DFT results

With ωB97X-V, we obtain for the gas-phase reaction Ni(dmap)2 + CH<sub>3</sub> → Ni(CH<sub>3</sub>N(CH<sub>2</sub>)CH<sub>2</sub>CH(CH<sub>3</sub>)O)(dmap) + CH<sub>4</sub> (dmap: 1-dimethylamino-2-propoxide) (remark: spin-contaminated) a Hirshfeld charge on the Ni in the first product of 0.27 e.